First-principles data

With HSE06+D3, we obtain for monoclinic In2AlGa3Te5Se [Cm, No. 8] a calculated band gap of 1.8 eV.

Calculations on an Au substitutional on Cu (Au_{Cu}) (site 4 of 4) in rhombohedral CoCu [R3m, No. 160] (Au doping level: 25%) with r2SCAN yield a density of states within about 0.4 eV of the Fermi level of 0.600 states/eV per atom, a spin polarisation near the Fermi level of -54.84 %, a net spin moment of the cell of 7.37 μB and a largest spin moment on one atom of 1.985 μB.

Calculations on the (010) surface of Sr2PdO4 [Pbam] (14.6 Å film) with OFR2 (remark: doubtful: it includes the strain energy of another functional's geometry) yield a surface energy of 1.6 J/m2.

Calculations on Li substituting for Cu (site 1 of 2) in BaCu3O4 [Cmmm] (8.33% Li) with HSE06 (remark: doubtful) yield a calculated widest gap near the Fermi level of 1.902 eV, a calculated gap between filled and empty levels of 0.000 eV, a net spin moment of the cell of 4 μB and a largest spin moment on one atom of 0.636 μB.

Calculations on the (110) orthorhombic K3NbO2S2 surface [Fmm2, No. 42] (slab thickness = 17.2 Å) with MS-PBEl yield a calculated band gap of 3.2 eV.

Calculations on the (110) surface of Pd8Cu [I4/mmm] (11.5 Å film) with LDA yield a work function of 5.4 eV.

With HSE06, we obtain for a neutral Al vacancy defect (v_{Al}) (next to 10 Al) in triclinic YRuAl11 [P-1, No. 2] (26-atom supercell) a density of states within about 0.4 eV of the Fermi level of 0.306 states/eV per atom.

With PET-OMat-S (machine-learned potential), we obtain for tetragonal Pt2CoRu5Al8 [I4/mmm, No. 139] a volume of 14 Å³/atom.

Calculations on Si2GeO6 [C222] with rigid-ion Morse (force field) (remark: doubtful: the cell and its end members may not have kept one structure) yield an energy of mixing from SiO2 and GeO2 in the P6222 structure of 7.223 meV/atom.

Calculations on Lu substituting for Zr in MgZrNb2O8 [P2] (1 in 4) with optPBE-vdW yield a net spin moment of the cell of 0.999 μB and a largest spin moment on one atom of 0.070 μB.

Calculations on the (110) B2 ScAg surface (slab thickness = 14.4 Å) with r2SCAN yield a mean distance to the nearest neighbour of 2.889 Å, a distance between the film's outermost nuclei of 12.10 Å and a shortest distance between two atoms of 2.841 Å.

With vdW-DF2, we obtain for rhombohedral Sr3Ni3Ga4 [R3m, No. 160] a density of states within about 0.2 eV of the Fermi level of 0.379 states/eV per atom.